Cu6InSn in P4/mmm was studied in PBEsol (remark: doubtful), where its density of states within about 0.2 eV of the Fermi energy equals 0.308 states/eV per atom. Li2CuBi in Fm-3m was studied in LDA, where its density of states within about 0.2 eV of the Fermi energy equals 0.325 states/eV per atom, its average band velocity magnitude at E_F equals 7.483 10⁵ m/s, its elastic stiffness c11 equals 46.53 GPa, its elastic stiffness c12 equals 54.20 GPa and its elastic stiffness c44 equals 44.09 GPa. Within LDA, tetragonal PbTiO3 in P4mm is found to have a calculated E_gap of 1.6 eV. YHfC2 in R-3m was studied in r²SCAN+SOC, where its calculated E_gap equals 0.0 eV.